Computed values

crystal; symmetry; system; expt.; method; remark; result
Sc3MgPt2; Pmc21; -; -; DFT (r2SCAN); -; net magnetization 0.00 Bohr magnetons per atom
Mn2ZnGa; #123; -; -; DFT (r2SCAN); -; minimum site-exchange energy of two unlike atoms 0.11 eV
Mg4Cd11SnTe16; #121; -; -; HSEsol; -; formation energy per atom -0.61 eV/atom
DyZrPd6; #123; -; -; DFT (r2SCAN); -; formation energy per atom -0.91 eV/atom
Y3AlO6; #36; -; -; DD-r²SCANH with spin-orbit coupling; -; lowest direct band-to-band transition energy minus band gap in DD-r2SCANH 0.14 eV
HfZrP; Pnnm; -; -; DFT (r2SCAN); -; compression modulus 148 GPa
BaYCuSe3(1 3 0); #63; -; -; RPBE; -; RPBE E_ads(CO2, molecular) -0.16 eV
AgCrP2Se6; #5; -; -; r²SCAN+rVV10; -; "theoretical density 4.96 g/cm3; energy above the convex hull of competing phases -42 meV/atom; cohesive energy per atom 3.38 eV/atom"
Ca7Ag16InTe16; #164; -; -; HSEsol; -; formation energy per atom -0.75 eV/atom
Magnéli phase V7O13; -; -; -; DFT (r2SCAN); -; compression modulus 212 GPa
V2SiO5; #141; -; -; a search for hops corrected in HSE06 (with a learned potential, which alone relaxed some or all structures); -; HSE06 migration barrier of interstitial Cu along the lowest-energy path 1.407 eV
LiNiVO4; Imma; (001) surface; -; DFT (r2SCAN); -; specific surface energy 0.91 J/m²
SrInBi2(2 1 2); #123; -; -; r²SCAN+rVV10; -; electron work function 3.61 eV
MnCo2Ga8; #65; -; -; DFT (r2SCAN); -; "elongation of the equilibrium crystal shape 1.13; equilibrium morphology flatness 1.013; Wulff area fraction of the main facet family 23 %; area-weighted mean surface energy from the Wulff construction 1.16 J/m²; E_form (5 nm NP) 0.000 eV/atom; equilibrium morphology sphericity 0.95"
Hf3SnN(1 3 0); #63; -; -; DFT (LDA); -; specific surface energy 1.71 J/m²
RbFe2P2; #139; -; -; revTPSS; the magnetic order is undecided; "maximum magnetic moment on an individual atom 0.67 Bohr magnetons; magnetization 0.15 T; absolute spin polarisation at the Fermi level 55 %; energy advantage of parallel spin alignment over the best alternative arrangement 1 meV per magnetic atom"
ZnBe2S3; #9; -; -; DFT (r2SCAN); -; net magnetization 0.00 Bohr magnetons per atom
Cu3Al4; Ia-3d; -; -; DFT (r2SCAN); -; mean atomic volume 14.1 Å3/atom
DyFe2SiC; Cmcm; (112) surface; -; RPBE; -; DFT-RPBE adsorption energy E_ads of H -0.88 eV
RbZn4(BO3)3; #13; -; -; DFT (r2SCAN); -; "theoretical density 4.00 g/cm3; energy above the convex hull of competing phases 4 meV/atom; cohesive energy per atom 5.12 eV/atom"
thortveitite-type In2Si2O7; -; H(i); -; derived from HSE06, and from the study of a defect (r²SCAN, against HSE06's band edges, with one trapped carrier's self-interaction removed), and from the study of a defect (r²SCAN, against HSE06's band edges); -; ΔEf(H⁺) for EF at the donor level of hydrogen 2.23 eV
PbTb2Te4; #10; -; PbTb2Te4 (phase not stated): band gap 0.49 eV; hybrid DFT (HSE06); 4f levels left out; calculated energy gap 1.64 eV
CaNi3Ga2; #191; -; -; r²SCAN+rVV10; -; mean atomic volume 14.7 Å3/atom
LiPuBi; #62; -; -; DFT (r2SCAN); -; "maximum magnetic moment on an individual atom 5.51 Bohr magnetons; magnetization 0.92 T; absolute spin polarisation at the Fermi level 99 %; energy advantage of parallel spin alignment over the best alternative arrangement 104 meV per magnetic atom"
CaLu2Co9(11-26); #166; -; -; DFT (r2SCAN); -; specific surface energy 1.79 J/m²
Sc5Se8; C2/m; -; -; r²SCAN+rVV10; with most of the surface rearranged; "elongation of the equilibrium crystal shape 1.03; equilibrium morphology flatness 1.08; Wulff area fraction of the main facet family 20 %; area-weighted mean surface energy from the Wulff construction 0.587 J/m²; E_form (5 nm NP) -1.709 eV/atom; equilibrium morphology sphericity 0.95"
Pt5ZnAs; #123; -; -; DFT (r2SCAN); -; "modulus of rigidity (G) 73 GPa; Young's modulus (Y) 196 GPa"
Ni3Cu7; #12; -; -; r²SCAN+rVV10; -; "elongation of the equilibrium crystal shape 1; equilibrium morphology flatness 1; area-weighted mean surface energy from the Wulff construction 2.198 J/m²; E_form (5 nm NP) 0.232 eV/atom; equilibrium morphology sphericity 0.93"
Ruddlesden–Popper Sr3Zr2O7; #36; -; -; DFT (r2SCAN); -; calculated energy gap 4.31 eV
Hf2ZrNi4Si4; #71; P(i); -; DFT (r2SCAN); -; "ΔV_rel(P_i) 18.0 Å³; ΔM_tot of the cell on adding one P atom 0.00 Bohr magnetons"
Fe5Pd; #65; -; -; DFT (r2SCAN); -; mean atomic volume 12.5 Å3/atom
BaMnCuAs2; P4/nmm; (103) surface; -; DFT (r2SCAN); -; electron work function 3.78 eV